Calculated properties

| Compound | Case | Theory | Remark | ΔE_diss(0 K) [eV] |
|---|---|---|---|---|
| reaction MoI5⁺(g, rearranged) → MoI4(g) + I⁺(g) | - | ωB97M-V//ωB97X-D3(BJ) | not checked against measurements; includes a large, rough spin-orbit shift; a ground state's spin is unsure | 2.54 |
| cleavage of free La(SiH3)Cl2⁺ into La(SiH3)Cl and Cl with the charge retained on the Cl fragment | - | ωB97M-V//ωB97X-D3(BJ) | not checked against measurements | 10.66 |
| F loss from ZrF2(OH)⁺ to give ZrF(OH)⁺ in the gas phase | - | ωB97M-V//ωB97X-D3(BJ) | not checked against measurements | 6.24 |
| O loss from SiO2⁺ to give SiO⁺ in the gas phase | - | ωB97M-V//ωB97X-D3(BJ) | not checked against measurements | 3.17 |
| cleavage of free InFBr⁺ into InBr and F with the charge retained on the F fragment | - | ωB97M-V//ωB97X-D3(BJ) | not checked against measurements | 11.89 |
| bond cleavage in gaseous InH2(NiPr2)⁻ yielding InH(NiPr2)⁻ and a neutral H atom | - | ωB97M-V//ωB97X-D3(BJ) | not checked against measurements | 1.82 |
| gas-phase fragmentation of the CH2SH⁻ anion to CH2⁻ and neutral SH | parent molecule: sulfanylmethyl radical | ωB97M-V//ωB97X-D3(BJ) | not checked against measurements | 3.76 |
| gas-phase dissociation 4-MeC6H4NH2⁺ → C7H7⁺ (SMILES Cc1cc[c]cc1) + NH2 | parent molecule: 4-methylaniline | ωB97M-V//ωB97X-D3(BJ) | not checked against measurements | 5.16 |
| CF2ClI⁻(g) → CF2I(g) + Cl⁻(g) | - | ωB97M-V//ωB97X-D3(BJ) | not checked against measurements | 1.24 |
| gas-phase dissociation LaEtCl2⁺ → LaEtCl⁺ + Cl | - | ωB97M-V//ωB97X-D3(BJ) | not checked against measurements | 3.04 |
| gas-phase dissociation ZnEt(OtBu)⁺ → ZnEt⁺ + OtBu | - | ωB97M-V//ωB97X-D3(BJ) | not checked against measurements | 2.13 |
| V(SiH3)Cl3⁻(g) → V(SiH3)Cl2(g) + Cl⁻(g) | - | ωB97M-V//ωB97X-D3(BJ) | not checked against measurements; unsure, as CCSD(T) disagrees | 3.42 |
| removal of a neutral NH2 fragment from AlF(NH2)⁺ in vacuum to leave AlF⁺ | - | ωB97M-V//ωB97X-D3(BJ) | not checked against measurements | 4.45 |
| the gas-phase dissociation nBu⁺ (rearranged) → CH3CH2CH2CH + H⁺ | parent molecule: butyl radical | ωB97M-V//ωB97X-D3(BJ) | not checked against measurements; a ground state's spin is unsure | 11.10 |
| the gas-phase dissociation Ru(NMe2)⁻ → Ru + NMe2⁻ | - | ωB97M-V//ωB97X-D3(BJ) | not checked against measurements; spin-contaminated; an atom's spin-orbit lowering may be too small | 2.54 |
| cleavage of free AuCl(PH3)⁺ into Au(PH3) and Cl with the charge retained on the Cl fragment | - | ωB97M-V//ωB97X-D3(BJ) | not checked against measurements | 7.99 |
| gas-phase dissociation HfI(NMe2)2⁺ → HfI(NMe2)⁺ + NMe2 | - | ωB97M-V//ωB97X-D3(BJ) | not checked against measurements | 4.53 |
| the gas-phase dissociation Nb(OEt)4⁻ → Nb(OEt)3⁻ + OEt | - | ωB97M-V//ωB97X-D3(BJ) | not checked against measurements; a structure keeps a stray imaginary mode | 4.39 |
| formation of CF3SO3⁻ and H from the weakly bound fragment complex CF3SO3H⁻ in the gas phase | parent molecule: trifluoromethanesulfonic acid | ωB97M-V//ωB97X-D3(BJ) | not checked against measurements | 1.06 |
| F loss from IrF3⁺ to give IrF2⁺ in the gas phase | - | ωB97M-V//ωB97X-D3(BJ) | not checked against measurements; a ground state's spin is unsure | 2.85 |
| gas-phase dissociation GaH2Me⁻ → GaH2 + CH3⁻ | - | ωB97M-V//ωB97X-D3(BJ) | not checked against measurements | 3.21 |
| gas-phase dissociation SeCl(OEt)⁺ → SeCl + OEt⁺ (rearranged) | - | ωB97M-V//ωB97X-D3(BJ) | not checked against measurements | -0.03 |
| formation of the NH2⁻ fragment ion from gas-phase SnCl(NH2)⁻ by neutral loss of SnCl | - | ωB97M-V//ωB97X-D3(BJ) | not checked against measurements | 3.42 |
| gas-phase dissociation Zn(OH)(dmap)⁺ (rearranged) → Zn(OH)⁺ + dmap | dmap: 1-dimethylamino-2-propoxo | ωB97M-V//ωB97X-D3(BJ) | not checked against measurements | 4.91 |
| the gas-phase dissociation YCl3(NH3)⁺ → YCl3⁺ + NH3 | - | ωB97M-V//ωB97X-D3(BJ) | not checked against measurements | 2.03 |
| gas-phase dissociation FeF2(CO)4⁻ (rearranged) → FeF(CO)4⁻ + F | - | ωB97M-V//ωB97X-D3(BJ) | not checked against measurements; far from the other functionals; the double hybrid and the other functionals disagree | 3.42 |
| Mo(CO)4 + N2⁺ product channel in the gas-phase dissociation of Mo(CO)4(N2)⁺ | - | ωB97M-V//ωB97X-D3(BJ) | not checked against measurements; far from the other functionals | 9.05 |
| formation of the SiH3O⁻ fragment ion from gas-phase TiCl3(OSiH3)⁻ by neutral loss of TiCl3 | - | ωB97M-V//ωB97X-D3(BJ) | not checked against measurements; unsure, as CCSD(T) disagrees | 4.00 |
| the gas-phase dissociation n-C5H12⁺ → CH3CH2CH2CH2CH2 + H⁺ | parent molecule: pentane | ωB97M-V//ωB97X-D3(BJ) | not checked against measurements | 7.74 |
| gas-phase dissociation CH2NHMe⁻ → MeN=CH2 + H⁻ | parent molecule: methylaminomethyl radical | ωB97M-V//ωB97X-D3(BJ) | not checked against measurements; more diffuse functions might bind the anion more; the ion is at best metastable | 0.23 |
| gas-phase dissociation AlH(NMe3)⁺ → AlH⁺ + NMe3 | - | ωB97M-V//ωB97X-D3(BJ) | not checked against measurements | 2.60 |
| gas-phase dissociation Te(OH)(OiPr)⁻ → Te(OiPr)⁻ + OH | - | ωB97M-V//ωB97X-D3(BJ) | not checked against measurements | 2.05 |